Task: estimate the r2SCAN+rVV10 result for ZrCrAu<sub>8</sub> (P4/m) (remark: doubtful).
Answer: spin polarisation near the Fermi level 33.83 %

Q: What does optPBE-vdW give for Dy<sub>2</sub>CuAu (Fm-3m)?
A: The average DOS within approximately ±0.2 eV of the Fermi level is 4.500 states/eV per atom, the average Fermi velocity is 0.878 10⁵ m/s, the spin polarisation near the Fermi level is -86.23 % and the largest on-site spin moment is 4.523 Bohr magnetons.

Task: estimate the GGA-PBEsol result for potassium aurate(III) (KAuO<sub>2</sub>) (Cmcm) ((001)-plane biaxial strain: +0.75%).
Answer: total energy per atom referenced to zero strain 0.420 meV atom⁻¹ and average in-plane stress (tensile positive) 0.464 GPa

Task: estimate the r2SCAN+rVV10 result for Pd<sub>2</sub>CuIn (I4/mmm).
Answer: enthalpy of formation -0.5 eV atom⁻¹

Task: estimate the r²SCAN result for HfMoSn2S8 (C2/m) (+0.75% biaxial strain in the (010) plane) (remark: without LO-TO splitting).
Answer: maximum zone-center phonon frequency (no LO-TO splitting) 338 cm^-1

Q: What does GGA-PBEsol give for ordered Mg<sub>1.5</sub>Zn<sub>0.5</sub>GeO<sub>4</sub> (R-3m)?
A: The softest optical mode frequency at q = 0 (negative if unstable) is 138.9 cm^-1, the average electronic part of the relative permittivity is 3.746, the orientation-averaged phonon thermal conductivity at 300 K is 16.86 W/(m K), the κ<sub>ph</sub>(300 K) perpendicular to the c axis is 17.15 W/(m K), the κ<sub>ph</sub> ∥ c at 300 K is 16.29 W/(m K) and the isotopically pure lattice thermal conductivity κ<sub>pure</sub> at 300 K, averaged over x, y and z is 17.34 W/(m K).

Q: What does optB88-vdW give for Y6SnGeC2 (Fm-3m)?
A: The enthalpy of formation is -0.7 eV atom⁻¹.

Q: What does GGA-PBEsol give for RbCO3 (R-3c) (-3.6% biaxial strain in the (11-20) plane) (remark: doubtful: the average over energy may be far from the value at the Fermi level itself, and can even change the other way)?
A: The average DOS within approximately ±0.2 eV of the Fermi level is 1.095 states/eV per atom.

Q: What does SevenNet-0 (machine-learned potential) give for IrCu<sub>3</sub> (Pm-3m)?
A: The enthalpy of formation is 0.1 eV atom⁻¹.

Q: What does r²SCAN give for CsRb3Se2 (P-4m2)?
A: The cell volume per atom is 45 Å³/atom.

Q: What does GGA-PBEsol give for Hf<sub>3</sub>InN (Pm-3m)?
A: The bulk modulus B is 158 GPa.

Q: What does PET-OMAD-S (machine-learned potential) give for TiIrP (F-43m)?
A: The cell volume per atom is 16 Å³/atom.

Q: What does r²SCAN give for CuSnSbTe (R3m)?
A: The cell volume per atom is 30 Å³/atom.

Task: estimate the GGA-PBEsol result for ordered Pb<sub>2</sub>CdSe<sub>2.5</sub>Te<sub>0.5</sub> (P-3m1) (remark: without LO-TO splitting).
Answer: maximum zone-center phonon frequency (no LO-TO splitting) 152 cm^-1

Task: estimate the r²SCAN result for TiPtCuAl (F-43m) (using the TiNiCuAl cell parameters) (remark: doubtful).
Answer: room-temperature resistivity 121 μΩ cm

Task: estimate the HSE result for YScSeS (Cm).
Answer: enthalpy of formation -2.0 eV atom⁻¹

Task: estimate the r²SCAN result for Ag<sub>6</sub>TeS<sub>6</sub> (R-3m).
Answer: enthalpy of formation 0.0 eV atom⁻¹

Task: estimate the LDA result for PbHg2S3 (Cc) (on the lattice of CdHg2S3) (remark: doubtful: a control may not isolate what it is meant to, or may not be quite as described).
Answer: theoretical band gap 1.3 eV

Task: estimate the r²SCAN result for ordered ZrSi<sub>0.5</sub>Ge<sub>0.5</sub>O<sub>4</sub> (I-4m2) ((110)-plane biaxial strain: +1%).
Answer: static k value 14

Q: What does optB88-vdW give for Pb3SSe2 (C2/c)?
A: The softest optical mode frequency at q = 0 (negative if unstable) is 37.21 cm^-1.

Q: What does GGA-PBEsol give for ScTe (P-6m2)?
A: The enthalpy of formation is -1.2 eV atom⁻¹.

Task: estimate the sX-LDA result for Cs<sub>2</sub>PdH<sub>2</sub> (I4/mmm).
Answer: average electron effective mass 0.35 mₑ

Task: estimate the HSE result for La<sub>4</sub>SeS<sub>3</sub>Cl<sub>4</sub> (Pm).
Answer: cell volume per atom 24 Å³/atom

Task: estimate the r2SCAN+SOC result for Ti<sub>10</sub>PbSi (C2/m).
Answer: enthalpy of formation -0.2 eV atom⁻¹